Within PBEsol+U, SrV₂O₆ (001) (C2/c, monoclinic) (8.4 Å film) is found to have an electron affinity of 3.37 eV.
Within optB88-vdW, Sn2Pt3S3Se7 (P3m1) is found to have a density of states within about 0.4 eV of the Fermi level of 0.135 states/eV per atom.
Within PBEsol, an antimony atom occupying a zinc lattice site (SbZn) (next to 2 S and 2 Se) in Cd₂Zn₃S₂Se₃ (Imm2, orthorhombic) (1 in 9) (remark: doubtful: the moment doesn't fit the electron count, so bands are partly filled on this k-mesh) is found to have a net spin moment of the cell of 0.668 μB and a largest spin moment on one atom of 0.183 μB.
Al₅Si (101̄0) (P6̄2m, hexagonal) (8.4 Å film) was studied in r²SCAN+rVV10, where its density of states within about 0.2 eV of the Fermi level equals 0.418 states/eV per atom.